{"formula": "V_O + NH complex near the a-SiO2/a-InGaZnO4 interface", "case": "depth in a-InGaZnO4 = 3.3 Å, relative to interface 1", "xc": "TASK", "remark": "one site in one model; the glass itself may hold the carrier; the passivant doesn't stay bonded at the defect; includes a wider rearrangement of the stack; an unsure charge correction; the same calculation in HSE06 missed its lab check", "+4/+2 trap level above the valence band edge of amorphous InGaZnO4 [eV]": 0.64, "+2/0 trap level above the valence band edge of amorphous InGaZnO4 [eV]": 0.82}
{"formula": "O vacancy decorated with 2 Cl atoms near the amorphous Al2O3/amorphous InGaZnO4 interface", "case": "depth in a-Al2O3 = 0.6 Å, relative to interface 1", "xc": "HSE", "remark": "one site in one model; the glass itself may hold the carrier; this method missed its lab check", "+2/0 trap level above the valence band edge of amorphous InGaZnO4 [eV]": 0.95}